With r²SCAN-D4//ωB97X-D3(BJ), we obtain for the gas-phase reaction Al(CH3)3 + Si(OH)(NH2)3 → Al(OSi(NH2)3)(CH3)2 + CH4 (second reactant: a molecular model of a silanol on nitride; surface modeled: silicon nitride) (remark: not checked against measurements; the new group bends back onto the metal, which a surface may not allow) a reaction enthalpy at 298 K of -214.6 kJ/mol.